crystal; symmetry; case; method; remark; result
ZrPdGe; Pnma; -; DFT (r2SCAN); -; "mean phonon frequency 165 cm-1; Debye temperature of the mean phonon frequency 317 K; widest phonon gap 7 cm-1; zero point energy 30.7 meV/atom; isochoric specific heat at 298 K 0.261 J/(g K)"
Cd4TeSe3; R3m; electrons; r2SCAN+SOC; The undoped crystal's own electrons and holes change the coefficient by 10 μV/K or more up to 10¹⁸ per cm³ at 600 K and up to 10¹⁹ at 900 K, and the second set's often at heavier doping and lower temperature too. Those values hang on the gap, and on giving electrons and holes the same relaxation time. r2SCAN usually makes a gap too narrow. HSE06 gives these bands a gap of 0.63 eV; "Seebeck coefficient at 300 K (doping 1e+18 per cm³) -191 μV/K; Seebeck coefficient at 300 K (doping 1e+19 per cm³) -65 μV/K"
Ba3Sc2O5Se; P4/mmm; holes; r2SCAN+SOC; -; "highest power factor over relaxation time (300 K) 4.6 ×10¹⁰ W/(m K² s); highest power factor over relaxation time (600 K) 17 ×10¹⁰ W/(m K² s); highest power factor over relaxation time (900 K) 29 ×10¹⁰ W/(m K² s)"
TiP2S6; Fdd2, #43; -; DFT (r2SCAN); signs depend on the cell's orientation; "second-harmonic coefficient (d33) 43.8 pm/V; second-harmonic coefficient (d32) -38.0 pm/V; second-harmonic coefficient (d31) -7.36 pm/V"
TiPd2; I4/mmm; -; DFT (r2SCAN); -; "percent change of axes for 1 percent of volume (a) 0.32; percent change of axes for 1 percent of volume (c) 0.36"
SrHfTe3; C2/m; at 300 K; r2SCAN+rVV10; -; "frequency below which heat is carried in 100 nm grains (50%) 34 cm-1; frequency below which heat is carried in 100 nm grains (90%) 104 cm-1"
phosgenite-type Pb2(CO3)Br2; -; -; DFT (r2SCAN); -; "strongest infrared line 1500 cm-1; strongest infrared line's intensity 2871 km/mol; total infrared intensity 5983 km/mol; highest polar longitudinal frequency 1564 cm-1"
Sr2MgSb2 (strontium magnesium antimonide); Cmc21, #36; electrons as charge carriers; r2SCAN+SOC; -; "Seebeck coefficient at 600 K (doping 1e+18 per cm³) -475 μV/K; Seebeck coefficient at 600 K (doping 1e+19 per cm³) -280 μV/K; Seebeck coefficient at 600 K (doping 1e+20 per cm³) -113 μV/K"
NiW3(PO4)6; P1, #1; -; r2SCAN+U and HSE06; signs depend on the cell's orientation; "piezoelectric strain coefficient (d21) 1.2 pC/N; piezoelectric strain coefficient (d22) -0.5 pC/N; piezoelectric strain coefficient (d23) -1.6 pC/N; piezoelectric strain coefficient (d24) 4.0 pC/N; piezoelectric strain coefficient (d25) -0.6 pC/N; piezoelectric strain coefficient (d26) -1.5 pC/N"
KCrS2; R-3m; -; DFT (r2SCAN); -; "mean on site force constant (K) 45 N/m; mean on site force constant (Cr) 171 N/m; mean on site force constant (S) 125 N/m"
Bi7O5F11; C2, #5; -; DFT (r2SCAN); signs depend on the cell's orientation; "Pockels coefficient (r43) -1.80 pm/V; Pockels coefficient (r61) 1.32 pm/V; Pockels coefficient (r52) -0.71 pm/V; Pockels coefficient (r63) -0.30 pm/V; Pockels coefficient (r12) -0.29 pm/V; Pockels coefficient (r32) -0.28 pm/V"
CuBSeS; Cc, #9; -; DFT (r2SCAN); -; "strongest Raman line 316 cm-1; strongest Raman line percent of area 13; strongest Raman line efficiency 490 ×10⁻⁹ per cm per sr; total Raman efficiency 3700 ×10⁻⁹ per cm per sr; mean electronic permittivity 8.36"
As2S5; Fdd2, #43; hole-type charge carriers; HSE06+SOC; -; "Seebeck coefficient at 900 K (doping 1e+18 per cm³) 752 μV/K; Seebeck coefficient at 900 K (doping 1e+19 per cm³) 554 μV/K; Seebeck coefficient at 900 K (doping 1e+20 per cm³) 356 μV/K; Seebeck coefficient at 900 K (doping 1e+21 per cm³) 162 μV/K"
LuBi2O4Br; P4/mmm, #123; at 600 kelvin; DFT (r2SCAN); -; "lattice thermal conductivity (a) 4.0 W/(m K); lattice thermal conductivity (b) 4.0 W/(m K); lattice thermal conductivity (c) 0.74 W/(m K)"
Zn3MnSe4 (zinc manganese selenide); P-43m, #215; at 600 kelvin; DFT (r2SCAN); -; "frequency below which heat is carried in 100 nm grains (50%) 39 cm-1; frequency below which heat is carried in 100 nm grains (90%) 97 cm-1"
GaNbO4; C2/m; at 300 K; DFT (r2SCAN); -; "cubic forces at classical thermal displacements percent of harmonic 13; four phonon percent of heat carrying phonons scattering 5; tunnelling percent of conductivity 6"